DFT results

| Formula | Symmetry | System | Theory | Remark | Result |
|---|---|---|---|---|---|
| monoclinic HfO2 | - | titanium at an interstitial site, spin magnetic moments of 0 and 1 μB in charge states +4 and +3, respectively | DD-r2SCAN | such values missed their lab check | relaxation energy (charge +4, from the geometry of charge +3) 1.46 eV; Huang Rhys factor (charge +4, from the geometry of charge +3) 40; effective phonon energy (charge +4, along the +4/+3 configuration coordinate) 32 meV; relaxation energy (charge +3, from the geometry of charge +4) 1.36 eV; Huang Rhys factor (charge +3, from the geometry of charge +4) 49; effective phonon energy (charge +3, along the +4/+3 configuration coordinate) 23 meV |
| β-Si3N4 | - | gold at an interstitial site, spin magnetic moments of 1 and 0 μB in charge states -2 and -3, respectively | DFT-HSE06 | one charge is never the lowest (negative U); such values missed their lab check | relaxation energy (charge -2, from the geometry of charge -3) 1.02 eV; Huang Rhys factor (charge -2, from the geometry of charge -3) 16; effective phonon energy (charge -2, along the -2/-3 configuration coordinate) 57 meV; relaxation energy (charge -3, from the geometry of charge -2) 1.07 eV; Huang Rhys factor (charge -3, from the geometry of charge -2) 15; effective phonon energy (charge -3, along the -2/-3 configuration coordinate) 65 meV |
| w-AlN | - | germanium-for-aluminum substitution, spin magnetic moments of 1 and 0 μB in charge states 0 and -1, respectively | HISS | one charge is never the lowest (negative U); such values missed their lab check | relaxation energy (charge 0, from the geometry of charge -1) 1.46 eV; relaxation energy (charge -1, from the geometry of charge 0) 2.02 eV |
| sapphire (Al2O3) | - | iridium at an interstitial site, spin magnetic moments of 1 and 0 μB in charge states +2 and +1, respectively | HISS | such values missed their lab check | relaxation energy (charge +2, from the geometry of charge +1) 2.06 eV; Huang Rhys factor (charge +2, from the geometry of charge +1) 69; effective phonon energy (charge +2, along the +2/+1 configuration coordinate) 26 meV; relaxation energy (charge +1, from the geometry of charge +2) 2.04 eV; Huang Rhys factor (charge +1, from the geometry of charge +2) 61; effective phonon energy (charge +1, along the +2/+1 configuration coordinate) 29 meV |
| quartz (SiO2) | P3221 | complex of a tin-for-silicon substitution and a missing oxygen atom, spin magnetic moments of 0 and 1 μB in charge states 0 and -1, respectively | DFT-HSE06 | such values missed their lab check | relaxation energy (charge 0, from the geometry of charge -1) 1.67 eV; Huang Rhys factor (charge 0, from the geometry of charge -1) 74; effective phonon energy (charge 0, along the 0/-1 configuration coordinate) 19 meV; relaxation energy (charge -1, from the geometry of charge 0) 1.71 eV; Huang Rhys factor (charge -1, from the geometry of charge 0) 67; effective phonon energy (charge -1, along the 0/-1 configuration coordinate) 21 meV |
| wurtzite GaN | P63mc | Sc on Ga's site next to a vacancy of N, net spin 1 μB at charge +2 and 0 μB at charge +1 | DFT-r2SCAN | one charge would lose its carrier to a band; from an extrapolated curve; such values missed their lab check | relaxation energy (charge +2, from the geometry of charge +1) 0.60 eV; Huang Rhys factor (charge +2, from the geometry of charge +1) 25 |
| 4H-SiC | - | cobalt at an interstitial site, μ_tot(q = +1) = 2 μB, μ_tot(q = 0) = 1 μB, q = 0 in a metastable atomic configuration | DD-r2SCAN | one charge is never the lowest (negative U); from an extrapolated curve; such values missed their lab check | relaxation energy (charge 0, from the geometry of charge +1) 1.02 eV |
| ZB GaAs | - | missing gallium atom, spin magnetic moments of 1 and 0 μB in charge states -2 and -3, respectively | DFT-r2SCAN | from an extrapolated curve; such values missed their lab check | relaxation energy (charge -2, from the geometry of charge -3) 0.09 eV; Huang Rhys factor (charge -2, from the geometry of charge -3) 7.3 |
| m-ZrO2 | - | chromium-for-zirconium substitution, spin magnetic moments of 1 and 2 μB in charge states +1 and 0, respectively | DD-r2SCAN | such values missed their lab check | relaxation energy (charge +1, from the geometry of charge 0) 1.09 eV; Huang Rhys factor (charge +1, from the geometry of charge 0) 27; effective phonon energy (charge +1, along the +1/0 configuration coordinate) 35 meV; relaxation energy (charge 0, from the geometry of charge +1) 1.31 eV; Huang Rhys factor (charge 0, from the geometry of charge +1) 35; effective phonon energy (charge 0, along the +1/0 configuration coordinate) 33 meV |
| InGaZnO4 | P2/m | vacancy of O next to a vacancy of O, with its cations ordered, on the O site with 2 Ga + 2 Zn neighbours at a mean 1.99 Å and the O site with 2 Ga + 2 Zn neighbours at a mean 1.99 Å, net spin 1 μB at charge +1 and 0 μB at charge 0, in a metastable form at charge +1 | DD-r2SCAN | one charge is never the lowest (negative U); such values missed their lab check | relaxation energy (charge +1, from the geometry of charge 0) 1.15 eV; Huang Rhys factor (charge +1, from the geometry of charge 0) 70; effective phonon energy (charge +1, along the +1/0 configuration coordinate) 13 meV; relaxation energy (charge 0, from the geometry of charge +1) 1.11 eV; Huang Rhys factor (charge 0, from the geometry of charge +1) 62; effective phonon energy (charge 0, along the +1/0 configuration coordinate) 15 meV |